## VAu₃ in P4/nmm
r2SCAN results
shear modulus: 32.9 GPa
Young's modulus: 91.2 GPa
Poisson ratio: 0.39
density: 15.7 g/cm³
hydrostatic bulk modulus: 131 GPa
universal anisotropy index: 6.0

## Cs₄RbNaSb₂ in P6̄m2
r2SCAN+rVV10 results
formation energy: -0.5 eV/atom

## Fr₂NaBiBr₆ in Fm3̄m
r2SCAN shifted to the HSE06 gap + SOC results
refractive index at long wavelengths: 1.97
electronic permittivity: 3.89
refractive index at 589 nm: 2.08
Abbe number: 10
onset of direct absorption at 1 per μm: 3.35 eV
calculated onset above band gap: 0.27 eV

## Cu₂Co₃MnO₈ in P4₃32
HSE06 results
calculated gap of one spin: 3.71 eV

## Ti2Ni3Rh3 in Pmmm
r2SCAN results
states at the Fermi level: 0.46 per eV per atom

## NaAg₂EuF₈ in I422
r2SCAN results
formation energy: -2.5 eV/atom

## Bi₈Ti₄O₂₁ in C2
r2SCAN results
electrons per atom (filled shells, Bi 6s): 1.7
band centre from the valence band top (filled shells, Bi 6s): -8.17 eV
electrons per atom (filled shells, Bi 6p): 1.3
band centre from the valence band top (filled shells, Bi 6p): -3.69 eV
electrons per atom (filled shells, Ti 3d): 2.0
band centre from the valence band top (filled shells, Ti 3d): -3.13 eV

## Y₄Au₃Sn in Pmm2
r2SCAN results
bulk modulus: 81 GPa

## MgPd₈Al₂ in Immm
r2SCAN results
elastic constant (C44): 53.7 GPa
elastic constant (C55): 68.3 GPa
elastic constant (C66): 58.3 GPa

## Hf₃Co₂Zn in P4/mmm
r2SCAN results
states at the Fermi level per eV per atom of its element (Hf 5d): 0.50
states at the Fermi level per eV per atom of its element (Co 3d): 0.14
states at the Fermi level per eV per atom of its element (Zn 3d): 0.010

## CsZn₅Cl₁₁ in C2/m
r2SCAN+rVV10 results
formation energy: -1.5 eV/atom

## NiCmO₃ in Pnma
r2SCAN+U results
net moment: 8 μB per formula unit
magnetisation: 1.67 T
spin polarisation at Fermi level: 100 %

## Zr₂TiPt₄Sb₄ in I4̄2m
r2SCAN results
energy above hull: 4 meV/atom
cohesive energy: 5.42 eV/atom
density: 10.02 g/cm³
formation energy with spin-orbit coupling: -0.952 eV/atom

## CrMnZn in Imm2
r2SCAN results
interband ε2 (0.5 eV): 0.20
interband ε2 (0.75 eV): 4.2
interband ε2 (1 eV): 11
interband ε2 (1.25 eV): 18
interband ε2 (1.5 eV): 20
interband ε2 (2 eV): 19

## MgFe₂O₄ in C2/m
r2SCAN+U shifted to the HSE06 gap results
onset of direct absorption at 1 per μm: 3.65 eV
calculated onset above band gap: 0.12 eV
onset of direct absorption at 10 per μm: 3.89 eV
direct absorption at 589 nm: 0.00 per μm
efficiency of an ideal solar cell 0.5 μm thick by direct absorption: 0.7 %

## CrZn2Al in P4/mmm
r2SCAN results
nearest neighbours (Cr–Zn): 2.70 Å
nearest neighbours (Zn–Al): 2.70 Å

## TlPdTe in C2/m
r2SCAN+rVV10 results
states at the Fermi level per eV per atom of its element (Tl 6s): 0.094
states at the Fermi level per eV per atom of its element (Tl 6p): 0.27
states at the Fermi level per eV per atom of its element (Pd 4d): 0.14
states at the Fermi level per eV per atom of its element (Te 5s): 0.018
states at the Fermi level per eV per atom of its element (Te 5p): 0.27

## K₂EuWO₄(PO₄) in Ibca, Eu-151 Mossbauer data
r2SCAN results
isomer shift against EuF3 (Eu): 1.3 mm/s

## Na₂BeSnF₆ in P1
HSE06 results
calculated least direct gap: 6.06 eV
calculated band gap with spin-orbit coupling: 5.60 eV
calculated least direct gap with spin-orbit coupling: 6.02 eV

## C₂₀H₂₀F₄N₈O₁₀ in P1̄
r2SCAN+rVV10 results
distance to the next valence band: 0.02 eV

## Sc₂NiCuGa₄ in Amm2
r2SCAN results
bulk modulus: 114 GPa

## RaZrO₃ in Pm3̄m
r2SCAN results
mean electron effective mass: 0.58 m_e

## La₂Y₅ in C2/c
r2SCAN results
formation energy: 0.0 eV/atom

## La4NiTe3 in Cmmm
r2SCAN+rVV10 results
reflectance (450 nm): 26 %
reflectance (550 nm): 29 %
reflectance (633 nm): 32 %
reflectance (650 nm): 32 %

## Ti₂Fe₄GaAl in P4/mmm
r2SCAN results
mean Bader charge (Ti): 1.29 e
mean Bader charge (Fe): -1.00 e
mean Bader charge (Ga): -0.19 e
mean Bader charge (Al): 1.63 e

## Ra₃Co₂H₁₂ in P3̄m1
HSE06 results
calculated band gap: 4.1 eV

## Bi₂AlSe₂BrCl₄ in P1̄
r2SCAN+rVV10 results
mean electron effective mass: 0.28 m_e

## Nb₆FeAs₂ in P6̄2m
r2SCAN results
electrons per atom (filled shells, As 4p): 3.5
band centre from the Fermi level (filled shells, As 4p): -4.92 eV

## TiCuAs2 in P4/nmm
r2SCAN results
interband ε2 (3 eV): 21
interband ε2 (5 eV): 9.7

## GaMo₄Te₈ in F4̄3m
r2SCAN+rVV10 results
mean Bader charge (Ga): 0.61 e
mean Bader charge (Mo): 0.69 e
mean Bader charge (Te): -0.42 e

## Ca₂Ni₃CuP₄ in P4̄m2
r2SCAN results
remark: metallic, and in good metals electrons carry most of the heat
bulk over shear modulus: 2.02
longitudinal sound speed: 6.29 km/s
transverse sound speed: 3.44 km/s
mean sound speed: 3.83 km/s
Debye temperature: 467 K
minimum lattice thermal conductivity: 1.2 W/(m K)

## Sr₂InSn₅ in Immm
r2SCAN results
interband ε2 (0.5 eV): 94
interband ε2 (0.75 eV): 49
interband ε2 (1 eV): 47
interband ε2 (1.25 eV): 39
interband ε2 (1.5 eV): 30
interband ε2 (2 eV): 15